{"compound": "hydrogen-terminated germanium (111) with one hydrogen atom on every surface atom", "system": "those unreacted Ge-H bonds that were held in place (8 per cell) around the step Ge-H* + HfCl4 → Ge-HfCl3* + HCl, cell covering 1.2 square nanometres", "method": "finite-field PBEsol", "remark": "not checked against measurements; each bond is taken as a local mode", "integrated molar absorption coefficient summed over their IR stretching bands (before the step, field normal to the surface) [km/mol]": 187}